DFT results

We ran DFT-HSE06 on 1T-PdSe2 (P-3m1) (+2.25% shear strain between [0001] and [1-100]) and found that its lowest ω_opt(Γ) (< 0 if imaginary) is 143.5 cm-1.

We ran DFT-PBEsol on ordered Mg0.75Zn0.25O (Pm-3m, cubic) (+2% biaxial (001) strain at constant perpendicular cell length) and found that its total energy per atom referenced to zero strain is 8.170 meV/atom and its average in-plane stress (tensile positive) is 6.941 GPa.

We ran DFT-r2SCAN on ordered Ba0.5Sr0.5O4 (C2, monoclinic) and found that its mean Ba–neighbor distance (14 nearest neighbors) is 2.879 Å and its mean Sr–neighbor distance (14 nearest neighbors) is 2.836 Å.

When Al4PAs2Sb (P-4m2, tetragonal) is calculated with MS1, the electron effective mass m* is 0.32 m₀.

When Ca4HgO5 (I4/m, tetragonal) is calculated with MACE-MPA-0 (machine-learned potential), the G_Hill is 50.09 GPa, the Hill Young's modulus EH is 128.8 GPa, the elastic tensor component C11 is 152.6 GPa, the elastic tensor component C12 is 72.10 GPa, the elastic tensor component C13 is 70.99 GPa and the elastic tensor component C33 is 167.5 GPa.

When ZrInSeS (R3m) is calculated with SevenNet-0 (machine-learned potential) (remark: without LO-TO splitting), the highest Γ-point phonon frequency is 249 cm-1.

When ordered PbSe0.5Te0.5 (P4/nmm, tetragonal) (biaxially strained by +1.6% in the (001) plane) is calculated with GFN1-xTB (tight binding) (remark: without LO-TO splitting), the highest Γ-point phonon frequency is 169 cm-1.

When Ti4WCo3 (P4/mmm, tetragonal) is calculated with DFT-HSE06, the E_f is -0.05 eV/atom.